Relaxed structures from a DFT study of an adlayer of atomic Cu on Al/Cu-terminated θ-CuAl2(101)

They can include metastable forms and reference structures, such as a clean host or a free molecule. Learned potentials proposed many of the starting structures, and made any amorphous part.

A slab (Al48Cu48), relaxed in rev-vdW-DF2 with the first 30 atoms held:
96
Lattice="12.0884 0 0 -3.0221 11.6434 0 0 0 22.5" pbc="T T F"
Al 3.979 2.763 6
Al 10.023 2.763 6
Al 0.957 6.644 6
Al 7.001 6.644 6
Al -2.065 10.525 6
Al 3.979 10.525 6
Cu 0 1.254 6.348
Cu 6.044 1.254 6.348
Cu 3.022 5.135 6.348
Cu 9.066 5.135 6.348
Cu 0 9.016 6.348
Cu 6.044 9.016 6.348
Al 0.957 3.626 6.696
Al 7.001 3.626 6.696
Al 3.979 7.507 6.696
Al 10.023 7.507 6.696
Al 0.957 11.388 6.696
Al 7.001 11.388 6.696
Al 2.065 1.235 7.896
Al 8.11 1.235 7.896
Al -0.957 5.116 7.896
Al 5.088 5.116 7.896
Al 2.065 8.997 7.896
Al 8.11 8.997 7.896
Cu 3.022 3.607 8.244
Cu 9.066 3.607 8.244
Cu 0 7.488 8.244
Cu 6.044 7.488 8.244
Cu 3.022 11.369 8.244
Cu 9.066 11.369 8.244
Al 1.977 5.955 8.425
Al 5.073 2.126 8.472
Al 4.989 9.811 8.518
Al 11.124 2.1 8.553
Al 8.082 5.984 8.57
Al -0.933 9.903 8.561
Al 6.992 11.346 9.702
Al 1.017 3.591 9.835
Al 10.127 7.412 9.897
Al 1.059 11.361 9.876
Al 7.146 3.604 9.981
Al 4.11 7.514 9.974
Cu 9.067 9.733 10.05
Cu 2.967 1.971 10.227
Cu 9.106 2.005 10.198
Cu 6.014 5.888 10.225
Al 10.227 4.327 10.251
Al 1.273 8.032 10.31
Cu 3.004 9.769 10.328
Al 7.296 0.309 10.427
Al 0.788 0.779 10.441
Al 4.306 4.1 10.422
Cu 0.013 5.863 10.396
Al 7.211 8.095 10.584
Cu 2.482 5.745 10.761
Cu 5.4 1.912 10.879
Cu 5.404 9.747 11.016
Cu 8.328 5.833 11.135
Al -1.054 10.009 11.371
Cu 7.671 10.386 11.944
Al 10.591 1.373 12.123
Cu 2.353 3.633 12.148
Cu -0.236 3.7 12.106
Cu -0.339 7.779 12.12
Cu 9.196 8.172 12.133
Cu 3.286 0.419 12.228
Cu 9.19 3.58 12.211
Cu 6.203 4.406 12.294
Cu 5.31 7.552 12.317
Cu 2.78 7.638 12.404
Cu 5.834 0.081 12.477
Al 1.389 9.765 12.478
Al 7.208 2.112 12.702
Al 10.285 5.866 12.687
Cu 0.648 0.064 12.764
Al 4.02 5.485 12.826
Al 1.155 5.81 12.905
Cu 5.348 11.533 12.854
Al 4.482 2.623 13.083
Al 3.926 9.594 13.232
Al 7.287 6.489 13.407
Al 6.484 9.186 13.821
Cu -0.648 10.166 13.805
Al 2.07 1.714 13.941
Cu 7.877 4.132 14.144
Cu 9.018 9.774 14.057
Cu 9.195 1.94 14.153
Cu 0.944 8.029 14.208
Cu 7.395 11.491 14.177
Cu -0.338 1.847 14.305
Cu 0.988 3.869 14.348
Cu 10.532 3.94 14.379
Cu -1.568 7.934 14.383
Cu -0.285 5.94 14.868
Cu 9.276 5.911 14.996
Cu 8.082 7.947 15.215

A slab (Al48Cu48), relaxed in rev-vdW-DF2 with the first 30 atoms held:
96
Lattice="12.0884 0 0 -3.0221 11.6434 0 0 0 22.5" pbc="T T F"
Al 3.979 2.763 6
Al 10.023 2.763 6
Al 0.957 6.644 6
Al 7.001 6.644 6
Al -2.065 10.525 6
Al 3.979 10.525 6
Cu 0 1.254 6.348
Cu 6.044 1.254 6.348
Cu 3.022 5.135 6.348
Cu 9.066 5.135 6.348
Cu 0 9.016 6.348
Cu 6.044 9.016 6.348
Al 0.957 3.626 6.696
Al 7.001 3.626 6.696
Al 3.979 7.507 6.696
Al 10.023 7.507 6.696
Al 0.957 11.388 6.696
Al 7.001 11.388 6.696
Al 2.065 1.235 7.896
Al 8.11 1.235 7.896
Al -0.957 5.116 7.896
Al 5.088 5.116 7.896
Al 2.065 8.997 7.896
Al 8.11 8.997 7.896
Cu 3.022 3.607 8.244
Cu 9.066 3.607 8.244
Cu 0 7.488 8.244
Cu 6.044 7.488 8.244
Cu 3.022 11.369 8.244
Cu 9.066 11.369 8.244
Al 2.089 6.01 8.516
Al 8.074 6.029 8.501
Al -1.022 9.841 8.488
Al 4.976 9.795 8.532
Al 4.982 2.026 8.556
Al 11.148 2.175 8.565
Al 6.993 3.659 9.507
Al 7.003 11.371 9.623
Al 10.051 7.439 9.753
Al 0.908 11.213 9.829
Al 1.141 3.57 10.018
Cu -0.029 5.848 10.13
Al 4.167 7.538 10.131
Cu 8.982 9.775 10.106
Cu 9.008 2.072 10.225
Al 1.09 0.466 10.281
Cu 6.051 5.891 10.265
Cu 3.02 9.83 10.328
Cu 3.143 1.947 10.434
Al 4.192 4.284 10.429
Al 1.261 8.095 10.368
Al 7.252 0.406 10.516
Al 10.147 4.288 10.515
Al 7.165 8.161 10.621
Cu 5.633 2.321 11.003
Cu 2.288 5.91 10.98
Cu 8.388 6.019 11.012
Cu -0.802 9.432 10.975
Cu 5.45 9.892 11.017
Cu 11.317 2.05 11.116
Cu 7.731 3.731 11.82
Cu 5.212 0.109 11.935
Cu 9.599 0.281 11.944
Cu 9.331 8.165 12.066
Cu 0.07 4.387 12.201
Cu -0.311 11.585 12.155
Al -0.464 7.081 12.329
Al 9.068 10.8 12.333
Cu 2.715 3.888 12.398
Cu 2.95 8.077 12.38
Al 1.197 1.989 12.559
Cu 5.458 7.991 12.583
Al 1.203 9.691 12.733
Al 4.073 5.945 12.832
Al 6.699 5.801 12.995
Al 3.952 10.359 13.029
Al 9.583 2.495 13.088
Cu 5.261 3.802 13.057
Al 9.503 5.348 13.078
Al 3.829 1.827 13.203
Al 6.551 1.659 13.297
Cu 1.661 6.002 13.36
Cu -1.077 9.53 13.507
Al 6.56 10.018 13.657
Cu 7.631 7.856 13.881
Cu 10.982 0.601 14.026
Cu 1.332 0.209 14.228
Cu 8.438 0.485 14.19
Cu -0.27 2.957 14.233
Cu 7.554 3.674 14.248
Cu -0.474 5.515 14.42
Cu 10.053 7.502 14.424
Cu 0.532 7.89 14.396
Cu 8.863 9.848 14.582
Cu 9.821 3.959 15.12
Cu 8.285 5.869 15.105

A slab (Al48Cu48), relaxed in rev-vdW-DF2 with the first 30 atoms held:
96
Lattice="12.0884 0 0 -3.0221 11.6434 0 0 0 22.5" pbc="T T F"
Al 3.979 2.763 6
Al 10.023 2.763 6
Al 0.957 6.644 6
Al 7.001 6.644 6
Al -2.065 10.525 6
Al 3.979 10.525 6
Cu 0 1.254 6.348
Cu 6.044 1.254 6.348
Cu 3.022 5.135 6.348
Cu 9.066 5.135 6.348
Cu 0 9.016 6.348
Cu 6.044 9.016 6.348
Al 0.957 3.626 6.696
Al 7.001 3.626 6.696
Al 3.979 7.507 6.696
Al 10.023 7.507 6.696
Al 0.957 11.388 6.696
Al 7.001 11.388 6.696
Al 2.065 1.235 7.896
Al 8.11 1.235 7.896
Al -0.957 5.116 7.896
Al 5.088 5.116 7.896
Al 2.065 8.997 7.896
Al 8.11 8.997 7.896
Cu 3.022 3.607 8.244
Cu 9.066 3.607 8.244
Cu 0 7.488 8.244
Cu 6.044 7.488 8.244
Cu 3.022 11.369 8.244
Cu 9.066 11.369 8.244
Al 1.984 5.969 8.386
Al 5.036 2.075 8.495
Al 8.019 5.968 8.472
Al 5.026 9.835 8.499
Al 11.141 2.081 8.565
Al -0.973 9.803 8.58
Al 1.045 3.544 9.821
Al 10.064 7.41 9.777
Al 7.107 11.362 9.85
Al 7.084 3.581 9.889
Al 1.054 11.317 9.874
Cu 9.116 1.976 10.171
Cu 0.055 5.869 10.214
Al 4.248 7.632 10.25
Al 1.304 0.183 10.295
Al 10.329 4.182 10.322
Cu 5.983 5.83 10.288
Al 1.405 7.973 10.296
Cu 9.006 9.714 10.252
Cu 2.999 9.791 10.321
Al 7.264 0.326 10.413
Cu 2.991 1.965 10.352
Al 4.348 4.034 10.475
Al 7.153 8.023 10.491
Cu 2.656 5.743 10.655
Cu 5.46 1.95 10.931
Cu 8.39 5.757 10.889
Cu 5.46 9.791 10.926
Cu -0.46 7.696 11.892
Al 10.717 2.195 12.106
Cu 8.548 3.571 12.05
Cu 0.141 4.222 12.106
Cu 9.06 7.878 12.069
Cu 8.745 11.622 12.12
Cu 3.076 0.066 12.208
Cu 9.099 0.272 12.164
Al -1.505 9.828 12.213
Cu 2.468 11.551 12.192
Al 1.312 1.99 12.307
Cu 5.951 3.909 12.522
Cu 2.723 4.042 12.51
Al 10.237 5.71 12.574
Al 1.448 6.38 12.62
Al 1.428 9.42 12.604
Al 4.38 5.875 12.726
Cu 5.623 8.007 12.722
Al 7.241 9.853 12.869
Al 6.968 1.636 13.084
Al 7.197 6.008 13.146
Al 4.277 10.176 13.089
Al 4.149 2.085 13.216
Cu 3.285 7.92 13.643
Cu 9.179 1.772 14.073
Cu 10.546 3.731 14.2
Cu -1.556 7.953 14.2
Cu 1.937 0.787 14.323
Cu 11.638 1.374 14.257
Cu 1.029 3.424 14.342
Cu 7.84 3.858 14.305
Cu 8.01 8.037 14.298
Cu -0.265 10.089 14.319
Cu 9.321 10.332 14.284
Cu -0.202 5.73 14.459
Cu 0.945 7.896 14.505
Cu 2.354 5.592 14.602
Cu 9.231 5.869 14.753

A slab (Al48Cu48), relaxed in rev-vdW-DF2 with the first 30 atoms held:
96
Lattice="12.0884 0 0 -3.0221 11.6434 0 0 0 22.5" pbc="T T F"
Al 3.979 2.763 6
Al 10.023 2.763 6
Al 0.957 6.644 6
Al 7.001 6.644 6
Al -2.065 10.525 6
Al 3.979 10.525 6
Cu 0 1.254 6.348
Cu 6.044 1.254 6.348
Cu 3.022 5.135 6.348
Cu 9.066 5.135 6.348
Cu 0 9.016 6.348
Cu 6.044 9.016 6.348
Al 0.957 3.626 6.696
Al 7.001 3.626 6.696
Al 3.979 7.507 6.696
Al 10.023 7.507 6.696
Al 0.957 11.388 6.696
Al 7.001 11.388 6.696
Al 2.065 1.235 7.896
Al 8.11 1.235 7.896
Al -0.957 5.116 7.896
Al 5.088 5.116 7.896
Al 2.065 8.997 7.896
Al 8.11 8.997 7.896
Cu 3.022 3.607 8.244
Cu 9.066 3.607 8.244
Cu 0 7.488 8.244
Cu 6.044 7.488 8.244
Cu 3.022 11.369 8.244
Cu 9.066 11.369 8.244
Al 1.991 5.974 8.445
Al 8.024 5.933 8.466
Al -0.948 9.905 8.514
Al 5.058 9.877 8.501
Al 5.084 2.074 8.6
Al 11.097 2.099 8.591
Al 4.074 7.469 9.735
Al 10.046 7.499 9.728
Al 1.053 3.608 9.834
Al 7.001 11.334 9.845
Al 7.114 3.522 9.944
Al 1.031 11.369 9.909
Cu 6.057 5.839 10.228
Cu -0.066 5.935 10.231
Cu 3.004 9.833 10.216
Cu 9.011 9.836 10.19
Al 7.217 0.379 10.341
Cu 3.002 1.975 10.265
Al 4.257 4.139 10.338
Al 0.898 0.698 10.351
Cu 9.106 1.999 10.353
Al 1.261 8.095 10.368
Al 10.289 4.157 10.46
Al 7.219 8.058 10.51
Cu 2.383 5.867 10.855
Cu 8.47 5.915 10.864
Cu 5.356 9.657 11.007
Al -0.831 9.718 11.212
Cu 3.313 8.145 11.966
Cu 5.591 0.027 12.141
Al 10.975 1.965 12.112
Cu 0.357 4.372 12.101
Cu 9.305 8.257 12.119
Cu 8.97 0.234 12.21
Cu 5.952 4.071 12.182
Cu 3.041 0.129 12.284
Al 4.434 2.145 12.414
Al 4.483 6.045 12.429
Cu -0.086 7.665 12.369
Cu -2.6 11.144 12.364
Cu 8.496 4.003 12.481
Cu 2.973 4.109 12.502
Al 10.308 5.946 12.476
Al 7.12 1.927 12.61
Al 7.26 9.785 12.716
Al 1.594 2.116 12.775
Al 7.115 6.104 12.955
Al 1.562 9.665 12.974
Cu 5.54 8.108 13.233
Al 1.873 6.308 13.252
Al 4.306 10.279 13.308
Cu -0.734 9.806 13.713
Cu 10.661 3.936 13.848
Cu 9.208 2.049 13.898
Cu 10.744 0.181 13.994
Cu 7.813 7.878 14.327
Cu 1.315 4.078 14.41
Cu -1.802 7.759 14.425
Cu 3.227 8.15 14.398
Cu 1.411 0.309 14.455
Cu 9.026 5.657 14.528
Cu 9.083 9.891 14.496
Cu -0.152 2.135 14.602
Cu -0.284 5.909 14.55
Cu 0.747 8.148 14.768
Cu 1.969 6.243 15.627

A slab (Al48Cu48), relaxed in rev-vdW-DF2 with the first 30 atoms held:
96
Lattice="12.0884 0 0 -3.0221 11.6434 0 0 0 22.5" pbc="T T F"
Al 3.979 2.763 6
Al 10.023 2.763 6
Al 0.957 6.644 6
Al 7.001 6.644 6
Al -2.065 10.525 6
Al 3.979 10.525 6
Cu 0 1.254 6.348
Cu 6.044 1.254 6.348
Cu 3.022 5.135 6.348
Cu 9.066 5.135 6.348
Cu 0 9.016 6.348
Cu 6.044 9.016 6.348
Al 0.957 3.626 6.696
Al 7.001 3.626 6.696
Al 3.979 7.507 6.696
Al 10.023 7.507 6.696
Al 0.957 11.388 6.696
Al 7.001 11.388 6.696
Al 2.065 1.235 7.896
Al 8.11 1.235 7.896
Al -0.957 5.116 7.896
Al 5.088 5.116 7.896
Al 2.065 8.997 7.896
Al 8.11 8.997 7.896
Cu 3.022 3.607 8.244
Cu 9.066 3.607 8.244
Cu 0 7.488 8.244
Cu 6.044 7.488 8.244
Cu 3.022 11.369 8.244
Cu 9.066 11.369 8.244
Al 2.011 5.97 8.404
Al 5.141 2.167 8.472
Al 11.116 2.038 8.555
Al 8.084 5.981 8.55
Al -0.951 9.869 8.583
Al 5.036 9.851 8.561
Al 1.004 11.358 9.709
Al 1.012 3.597 9.814
Al 10.084 7.449 9.836
Al 7.029 11.265 9.797
Al 4.071 7.515 9.886
Cu 2.995 1.978 10.062
Al 7.175 3.583 10.09
Cu 9.09 1.925 10.156
Cu -0.035 5.903 10.189
Cu 5.997 5.886 10.192
Cu 9.177 9.794 10.153
Al 10.393 4.121 10.272
Al 1.318 7.953 10.266
Cu 2.975 9.771 10.257
Al 4.376 4.061 10.485
Al 7.277 0.267 10.61
Al 0.825 0.718 10.648
Al 7.183 8.11 10.58
Cu 2.546 5.67 10.733
Cu 5.392 1.849 10.893
Cu 8.285 5.774 11.076
Cu 5.324 9.69 11.14
Cu 3.187 0.526 11.963
Cu -0.089 2.905 12.078
Cu 2.383 3.41 12.057
Cu -0.302 7.748 12.107
Cu 9.204 8.035 12.113
Al 1.161 9.86 12.1
Cu 7.718 10.233 12.059
Al 10.335 1.087 12.202
Cu 9.185 3.458 12.161
Cu 5.097 7.361 12.254
Al -1.584 10.178 12.259
Cu 6.156 4.548 12.393
Cu 2.575 7.49 12.444
Al 0.873 5.409 12.479
Al 10.253 5.782 12.482
Cu 5.574 0.227 12.818
Al 7.109 2.211 12.876
Al 4.435 2.556 13.144
Al 3.833 5.299 13.051
Cu 5.071 11.51 13.131
Al 3.53 9.584 13.26
Al 7.213 6.738 13.368
Al 1.77 1.52 13.701
Al 6.044 9.181 13.698
Cu 8.122 4.512 14.003
Cu 0.068 10.877 14.076
Cu 9.172 1.999 14.194
Cu 1.153 8.496 14.194
Cu 0.992 3.85 14.307
Cu 10.6 4.108 14.272
Cu -1.288 8.706 14.297
Cu 8.376 8.995 14.269
Cu 7.27 11.309 14.276
Cu 11.588 1.771 14.407
Cu 2.082 6.159 14.533
Cu -0.321 6.353 14.451
Cu -2.375 11.079 14.499
Cu 9.343 6.638 14.6

A slab (Al48Cu48), relaxed in rev-vdW-DF2 with the first 30 atoms held:
96
Lattice="12.0884 0 0 -3.0221 11.6434 0 0 0 22.5" pbc="T T F"
Al 3.979 2.763 6
Al 10.023 2.763 6
Al 0.957 6.644 6
Al 7.001 6.644 6
Al -2.065 10.525 6
Al 3.979 10.525 6
Cu 0 1.254 6.348
Cu 6.044 1.254 6.348
Cu 3.022 5.135 6.348
Cu 9.066 5.135 6.348
Cu 0 9.016 6.348
Cu 6.044 9.016 6.348
Al 0.957 3.626 6.696
Al 7.001 3.626 6.696
Al 3.979 7.507 6.696
Al 10.023 7.507 6.696
Al 0.957 11.388 6.696
Al 7.001 11.388 6.696
Al 2.065 1.235 7.896
Al 8.11 1.235 7.896
Al -0.957 5.116 7.896
Al 5.088 5.116 7.896
Al 2.065 8.997 7.896
Al 8.11 8.997 7.896
Cu 3.022 3.607 8.244
Cu 9.066 3.607 8.244
Cu 0 7.488 8.244
Cu 6.044 7.488 8.244
Cu 3.022 11.369 8.244
Cu 9.066 11.369 8.244
Al 5.061 2.111 8.477
Al 2.097 6.035 8.531
Al 8.029 5.958 8.495
Al 5.05 9.873 8.506
Al 11.219 2.121 8.565
Al -0.958 9.829 8.623
Al 7.047 11.288 9.711
Al 1.055 3.644 9.829
Al 7.096 3.577 9.846
Al 10.038 7.361 9.803
Al 4.051 7.585 9.879
Al 1.002 11.36 9.908
Cu 9.241 1.96 10.069
Cu 0.024 5.95 10.08
Cu 2.972 1.982 10.199
Cu 5.897 5.849 10.195
Cu 9.035 9.689 10.152
Cu 2.983 9.883 10.201
Al 1.05 0.391 10.384
Al 10.359 4.2 10.373
Al 7.229 0.479 10.494
Al 7.052 8.047 10.505
Al 1.082 8.283 10.49
Al 4.024 4.242 10.573
Cu 5.398 2.142 10.882
Cu 8.236 5.679 10.968
Cu 2.327 6.052 11.043
Cu 5.369 9.865 11.015
Al -1.28 9.654 11.859
Cu 9.347 0.452 12.014
Cu 8.616 3.314 11.998
Cu 0.255 4.658 12.112
Cu 9.018 7.824 12.055
Cu 5.37 0.108 12.247
Cu 2.927 0.281 12.204
Cu 6.005 4.265 12.249
Cu -0.482 7.3 12.183
Cu 3.35 8.517 12.213
Al 1.577 2.428 12.318
Al 10.953 2.37 12.439
Al 7.714 10.011 12.353
Al 4.466 6.306 12.538
Cu 0.41 0.258 12.748
Al 9.913 5.468 12.735
Al 4.138 2.468 13.011
Al 1.314 9.705 12.995
Al 6.735 1.933 13.132
Cu 2.715 4.523 13.071
Cu 5.67 8.519 13.116
Al 7.07 6.36 13.214
Al 4.37 10.752 13.23
Al 1.792 6.887 13.323
Cu 8.922 1.746 14.086
Cu 7.778 4.109 14.098
Cu -0.742 10.449 14.142
Cu -1.89 8.24 14.196
Cu 0.483 3.48 14.28
Cu 6.589 10.898 14.315
Cu -0.507 5.952 14.43
Cu 7.756 8.406 14.384
Cu 11.248 1.273 14.635
Cu 10.206 3.793 14.59
Cu 8.974 10.463 14.632
Cu 0.421 8.256 14.778
Cu 9.005 6.161 14.854
Cu 1.699 5.409 15.195

A slab (Al48Cu54), relaxed in rev-vdW-DF2 with the first 30 atoms held:
102
Lattice="12.0884 0 0 -3.0221 11.6434 0 0 0 22.5" pbc="T T F"
Al 3.979 2.763 6
Al 10.023 2.763 6
Al 0.957 6.644 6
Al 7.001 6.644 6
Al -2.065 10.525 6
Al 3.979 10.525 6
Cu 0 1.254 6.348
Cu 6.044 1.254 6.348
Cu 3.022 5.135 6.348
Cu 9.066 5.135 6.348
Cu 0 9.016 6.348
Cu 6.044 9.016 6.348
Al 0.957 3.626 6.696
Al 7.001 3.626 6.696
Al 3.979 7.507 6.696
Al 10.023 7.507 6.696
Al 0.957 11.388 6.696
Al 7.001 11.388 6.696
Al 2.065 1.235 7.896
Al 8.11 1.235 7.896
Al -0.957 5.116 7.896
Al 5.088 5.116 7.896
Al 2.065 8.997 7.896
Al 8.11 8.997 7.896
Cu 3.022 3.607 8.244
Cu 9.066 3.607 8.244
Cu 0 7.488 8.244
Cu 6.044 7.488 8.244
Cu 3.022 11.369 8.244
Cu 9.066 11.369 8.244
Al 8.04 5.989 8.405
Al 4.999 2.046 8.495
Al 2.015 6.005 8.473
Al 5.015 9.843 8.472
Al 11.16 2.085 8.598
Al -0.938 9.827 8.568
Al -1.937 7.497 9.829
Al 7.033 11.303 9.755
Al 7.073 3.547 9.903
Al 1.083 3.657 9.929
Al 4.15 7.54 9.937
Al 1.06 11.344 9.995
Cu 9.085 9.735 10.248
Al 1.424 0.129 10.29
Al 7.242 0.291 10.342
Cu 2.927 2.014 10.315
Cu 9.109 1.97 10.293
Al 4.282 4.14 10.327
Cu 6.066 5.853 10.333
Al 7.291 8.04 10.309
Cu 2.954 9.755 10.265
Al 10.463 4.056 10.397
Cu 0.016 5.913 10.423
Al 1.212 8.101 10.45
Cu 8.597 5.774 10.703
Cu 2.532 5.876 10.825
Cu 5.31 1.907 10.936
Cu 5.339 9.748 10.919
Cu 11.613 0.068 11.773
Cu 8.594 3.782 12.12
Cu -0.561 7.823 12.108
Cu 9.107 0.193 12.164
Cu 5.751 7.758 12.177
Cu 8.998 7.924 12.165
Cu 2.557 11.484 12.232
Al 1.17 1.887 12.272
Cu 2.747 3.827 12.251
Cu 5.871 3.939 12.256
Cu 3.191 8.16 12.346
Cu 3.149 0.294 12.44
Cu 0.105 4.157 12.363
Al 10.557 2.202 12.48
Al -1.654 10.017 12.457
Al 7.239 1.762 12.593
Al 10.209 5.752 12.642
Al 4.306 5.867 12.626
Al 7.325 9.739 12.553
Al 7.295 5.91 12.768
Al 1.346 6.308 12.887
Al 1.15 9.6 12.919
Al 4.393 10.273 13.31
Al 4.827 1.897 13.597
Cu 1.197 0.225 14.195
Cu 10.832 0.315 14.167
Cu 8.874 1.718 14.339
Cu 2.57 2.21 14.278
Cu 7.24 3.716 14.29
Cu 10.037 3.825 14.33
Cu 7.431 7.863 14.323
Cu 4.211 4.116 14.417
Cu -1.86 7.684 14.361
Cu 4.842 8.124 14.428
Cu 0.049 2.504 14.467
Cu 1.663 4.438 14.494
Cu 8.931 9.803 14.524
Cu -0.456 5.646 14.631
Cu 5.855 5.891 14.719
Cu 3.104 6.433 14.707
Cu 0.808 7.803 14.678
Cu -0.62 9.78 14.676
Cu 8.688 5.778 14.803
Cu 6.368 10.075 14.808

A slab (Al48Cu54), relaxed in rev-vdW-DF2 with the first 30 atoms held:
102
Lattice="12.0884 0 0 -3.0221 11.6434 0 0 0 22.5" pbc="T T F"
Al 3.979 2.763 6
Al 10.023 2.763 6
Al 0.957 6.644 6
Al 7.001 6.644 6
Al -2.065 10.525 6
Al 3.979 10.525 6
Cu 0 1.254 6.348
Cu 6.044 1.254 6.348
Cu 3.022 5.135 6.348
Cu 9.066 5.135 6.348
Cu 0 9.016 6.348
Cu 6.044 9.016 6.348
Al 0.957 3.626 6.696
Al 7.001 3.626 6.696
Al 3.979 7.507 6.696
Al 10.023 7.507 6.696
Al 0.957 11.388 6.696
Al 7.001 11.388 6.696
Al 2.065 1.235 7.896
Al 8.11 1.235 7.896
Al -0.957 5.116 7.896
Al 5.088 5.116 7.896
Al 2.065 8.997 7.896
Al 8.11 8.997 7.896
Cu 3.022 3.607 8.244
Cu 9.066 3.607 8.244
Cu 0 7.488 8.244
Cu 6.044 7.488 8.244
Cu 3.022 11.369 8.244
Cu 9.066 11.369 8.244
Al 1.931 5.917 8.447
Al 8.016 5.985 8.409
Al 5.085 9.92 8.448
Al 4.989 2.067 8.459
Al 11.158 2.093 8.597
Al -0.989 9.837 8.59
Al 4.062 7.518 9.695
Al 7.097 3.585 9.846
Al 10.08 7.461 9.766
Al 0.973 11.317 9.833
Al 7.127 11.352 9.851
Al 1.111 3.628 10.04
Cu 2.988 9.789 10.194
Al 7.267 0.325 10.333
Cu 2.953 1.962 10.326
Cu 9.131 1.983 10.274
Al 1.223 8.095 10.321
Cu 9.073 9.746 10.342
Al 1.218 0.255 10.377
Al 4.212 4.117 10.442
Cu -0.01 5.899 10.379
Cu 5.987 5.872 10.389
Al 7.228 8.014 10.405
Al 10.486 3.994 10.459
Cu 8.55 5.678 10.709
Cu 5.402 2.01 10.849
Cu 2.525 5.859 10.789
Cu 5.418 9.703 10.858
Cu -0.554 7.897 11.927
Cu 3.158 8.036 11.967
Cu 2.411 11.541 11.953
Cu 9.067 0.254 12.081
Cu 9.046 7.921 12.101
Cu 8.618 3.698 12.2
Cu 6.072 4.023 12.202
Cu 11.767 0.084 12.314
Cu 3.007 0.191 12.279
Al 1.271 2.003 12.5
Cu 0.031 4.148 12.466
Cu 2.521 4.12 12.607
Al 10.297 5.84 12.552
Al 4.302 5.882 12.633
Cu 5.666 7.935 12.582
Al 7.322 9.776 12.598
Al -1.593 9.983 12.569
Al 7.068 1.715 12.688
Al 1.224 9.542 12.727
Al 10.586 2.128 12.796
Al 7.393 6.07 12.819
Al 1.238 6.403 12.783
Al 4.157 10.098 12.941
Al 4.118 2.275 13.078
Cu 4.67 0.179 14.262
Cu 10.148 4.022 14.268
Cu 3.811 7.779 14.345
Cu -1.617 8.05 14.287
Cu 6.945 11.588 14.326
Cu 8.685 2.093 14.45
Cu 4.702 4.244 14.423
Cu 7.352 4.206 14.445
Cu 7.703 8.063 14.357
Cu 9.014 10.122 14.48
Cu -0.361 5.913 14.576
Cu 7.362 0.058 14.731
Cu 2.61 5.693 14.658
Cu 5.854 6.395 14.694
Cu 1.156 7.881 14.738
Cu -0.151 10.045 14.674
Cu 6.024 2.17 14.842
Cu 9.046 6.087 14.774
Cu 5.681 9.461 14.764
Cu 2.662 9.803 14.954

A slab (Al48Cu54), relaxed in rev-vdW-DF2 with the first 30 atoms held:
102
Lattice="12.0884 0 0 -3.0221 11.6434 0 0 0 22.5" pbc="T T F"
Al 3.979 2.763 6
Al 10.023 2.763 6
Al 0.957 6.644 6
Al 7.001 6.644 6
Al -2.065 10.525 6
Al 3.979 10.525 6
Cu 0 1.254 6.348
Cu 6.044 1.254 6.348
Cu 3.022 5.135 6.348
Cu 9.066 5.135 6.348
Cu 0 9.016 6.348
Cu 6.044 9.016 6.348
Al 0.957 3.626 6.696
Al 7.001 3.626 6.696
Al 3.979 7.507 6.696
Al 10.023 7.507 6.696
Al 0.957 11.388 6.696
Al 7.001 11.388 6.696
Al 2.065 1.235 7.896
Al 8.11 1.235 7.896
Al -0.957 5.116 7.896
Al 5.088 5.116 7.896
Al 2.065 8.997 7.896
Al 8.11 8.997 7.896
Cu 3.022 3.607 8.244
Cu 9.066 3.607 8.244
Cu 0 7.488 8.244
Cu 6.044 7.488 8.244
Cu 3.022 11.369 8.244
Cu 9.066 11.369 8.244
Al 8.058 6.014 8.436
Al 5.04 2.099 8.49
Al 2.045 5.997 8.475
Al 5.077 9.919 8.471
Al 11.137 2.083 8.559
Al -1.03 9.814 8.578
Al 1.066 3.529 9.771
Al 4.053 7.537 9.778
Al 10.093 7.5 9.817
Al 0.905 11.276 9.764
Al 7.062 11.4 9.809
Al 7.143 3.643 9.876
Cu -0.003 5.926 10.121
Cu 9.114 2.019 10.194
Cu 2.959 9.847 10.211
Cu 8.985 9.779 10.231
Cu 3.003 1.931 10.308
Cu 6.016 5.89 10.295
Al 7.183 0.415 10.398
Al 10.431 4.06 10.421
Al 7.17 8.067 10.442
Al 1.084 8.175 10.424
Al 1.189 0.263 10.471
Al 4.119 4.223 10.477
Cu 8.544 5.793 10.792
Cu 5.413 2.196 10.895
Cu 2.388 5.918 10.913
Cu 5.363 9.847 10.901
Cu -0.841 9.59 11.274
Cu 5.078 0.067 11.907
Cu 0.3 4.393 11.947
Cu 3.112 8.154 12.018
Cu 9.155 8.099 12.146
Cu 9.139 0.556 12.17
Cu 8.671 3.718 12.225
Cu 6.147 4.2 12.209
Al 7.396 10.011 12.319
Al 1.386 2.209 12.408
Al 10.49 5.944 12.434
Al 4.402 6.057 12.524
Cu 11.95 0.295 12.62
Al 6.965 1.781 12.747
Cu 5.592 8.219 12.707
Cu 2.573 0.02 12.843
Al 1.229 9.587 12.812
Al 10.793 2.46 12.939
Cu 2.656 4.284 12.86
Al 7.411 6.33 12.851
Al 1.208 6.621 12.901
Al 3.999 10.376 12.883
Al 4.087 2.273 13.13
Cu -0.796 8.162 13.495
Al -2.374 9.997 13.935
Cu 4.874 0.266 14.317
Cu 8.765 2.201 14.341
Cu 0.504 3.876 14.278
Cu 7.598 8.56 14.296
Cu 6.982 11.395 14.329
Cu 4.725 4.444 14.379
Cu 7.44 4.437 14.428
Cu 10.033 4.352 14.401
Cu 3.705 7.632 14.407
Cu 9.313 6.769 14.451
Cu 5.927 6.622 14.71
Cu 7.444 0.199 14.774
Cu -0.338 6.083 14.772
Cu 5.366 9.508 14.849
Cu 0.078 10.159 14.849
Cu 6.096 2.388 14.894
Cu 2.309 5.647 14.891
Cu 1.29 7.978 14.942
Cu 2.826 9.847 15.043
